Computed values

r²SCAN gives Sb at infinite dilution in NiSi (space group Pmmn, No. 59) a solution energy of Sb relative to its pure element of 2.21 eV, an enthalpy of solution of Sb at saturation of 2.21 eV, a Sb impurity relaxation volume Ω_rel of 11.1 Å^3 and an enthalpy of solution at saturation relative to that from the pure element of 0.00 eV.